First-principles data

rev-vdW-DF2 predicts that the reaction Ru(cymene)(tmm)* + O* → Ru(CH2C(CH)CH2)(cymene)* + OH* on Ru(0001) precovered with 5.0 O per nm² (1.59 nm² cell, cymene: p-cymene, tmm: trimethylenemethane) has a C-H distance in the transition state (breaking bond) of 1.56 Å, a H-O distance in the transition state (forming bond) of 1.28 Å, a magnitude of the transition state's imaginary frequency (rigid slab) of 1380 cm-1, a net Bader charge on the adsorbate in the transition state of -0.50 e and a zero-point correction to the forward barrier of -0.18 eV.